When substitutional Si on the Ga site in hexagonal Nb3GaC2 (P63/mmc, hexagonal) (1 out of 8) is calculated with BEEF-vdW (remark: doubtful: it includes the strain energy of another functional's geometry), the ΔE_sub is 0.19 eV.
When substitutional Ga on the In site (site 3 of 3) in trigonal ScIn3Al4N8 (P3m1, trigonal) (1 out of 9) is calculated with HSE06 (remark: doubtful: it includes the strain energy of another functional's geometry), the ΔE_sub is -1.73 eV.
When a neutral He interstitial in Ag9In2Ga (P4/mmm) (24-atom cell, from the pure elements) is calculated with PET-OMat-S (machine-learned potential), the formation energy E_f is 1.77 eV.
We ran r²SCAN on monoclinic Ba2CaCdTi2Se8 (Pm, monoclinic) and found that its E_form is -1.61 eV per atom.
We ran WC on L12 TaRh3 and found that its electronic density of states near the Fermi level (within about 0.4 eV) is 0.597 states/eV per atom.
When the (110) face of monoclinic RuFeP4 (P2/m, monoclinic) (film 9.7 angstroms in thickness) is calculated with HSE06, the CBM depth below vacuum is 4.86 eV.
We ran MVS on the (001) face of monoclinic CsAlSe2 (C2/c, monoclinic) (film 5.5 angstroms in thickness) and found that its ionization potential (IP) is 5.25 eV.
When rhombohedral SrMnF6 (R-3m, rhombohedral) is calculated with PET-OMat-S (machine-learned potential), the volume per atom is 13.1 Å³/atom.
We ran optB86b-vdW on a neutral Pd-on-Si antisite in orthorhombic Pd4Ni2Ge2Si (Amm2, orthorhombic) (36-atom supercell, elemental reference states) (remark: doubtful: it includes the strain energy of another functional's geometry) and found that its formation energy E_f is 3.87 eV.
We ran TM on tetragonal CuAl6 (I4/mmm, tetragonal) and found that its electronic density of states near the Fermi level (within about 0.2 eV) is 0.354 states/eV per atom.
When tetragonal HfMnAu4 (P4/mmm, tetragonal) is calculated with PBEsol, the net spin moment is 0.66 μB/atom.
We ran evGW0@r2SCAN on a neutral Sc monovacancy (site 1 of 2) in rhombohedral ordered Sc0.5Al0.5N (R3m, rhombohedral) (32-atom supercell) and found that its theoretical maximum gap around the Fermi energy is 1.435 eV and its theoretical electronic gap between occupied and empty levels is 1.194 eV.
When monoclinic Rb2In2Se3S (Pm, monoclinic) is calculated with MN15 (remark: doubtful: it includes the strain energy of another functional's geometry), the energy of mixing ΔE_mix (reference states: RbInS2 and RbInSe2, both in space group R-3m) is 7.739 meV atom⁻¹.
We ran r²SCAN on the (10-10) face of trigonal SrLa2 (P-3m1, trigonal) (film 6.6 angstroms in thickness) and found that its average nearest-neighbor distance ⟨dNN⟩ is 3.620 Å, its z_max − z_min of the slab's atomic positions is 5.274 Å and its shortest interatomic distance is 3.478 Å.
When the (10-10) face of hexagonal Pd3Ni3Ge2Si (P-62m, hexagonal) (film 10.7 angstroms in thickness) is calculated with r2SCAN+rVV10, the vacuum work function is 4.73 eV.
We ran TASK on monoclinic MnBiSe2I (C2/m, monoclinic) (remark: not the ground state) and found that its maximum local spin moment is 4.507 μ_B.
We ran PBEsol on the (100) face of tetragonal Ti2ZnSn (I4/mmm, tetragonal) (film 8.0 angstroms in thickness) and found that its vacuum work function is 4.12 eV.
When a 2D sheet of monoclinic Bi5SbSe2Te7 (Cm, monoclinic) (2-layer) is calculated with HISS, the theoretical Eg is 1.03 eV.
We ran HSE12+SOC on the (001) face of tetragonal MgZrSb (P4/nmm, tetragonal) (film 14.7 angstroms in thickness) (remark: doubtful) and found that its vacuum work function is 3.93 eV.
We ran r²SCAN on the (10-10) face of trigonal Co2Ag (P-3m1, trigonal) (film 4.5 angstroms in thickness) and found that its surface energy is 1.40 J m-2.
When the (001) face of monoclinic Fe2Pt2Ni5 (C2/m, monoclinic) (film 12.5 angstroms in thickness) is calculated with PBEsol, the vacuum work function is 5.23 eV.
We ran GAM on a 2D sheet of monoclinic Sn2PtS6 (C2/m, monoclinic) (1 ML) and found that its ionization potential (IP) is 6.44 eV.
We ran optPBE-vdW on tetragonal BaCoRhGe2 (I-4m2, tetragonal) and found that its electronic density of states near the Fermi level (within about 0.2 eV) is 0.330 states/eV per atom.
When substitutional B on the C site (next to 6 Ti) in trigonal Ti3TaAl2C2 (P3m1, trigonal) (12.5% B doping) is calculated with r²SCAN, the lattice parameter a is 3.065 Å, the lattice constant c is 13.82 Å, the average distance from the dopant site to its 6 nearest neighbors is 2.155 Å and the change in average atomic volume is 0.931 %.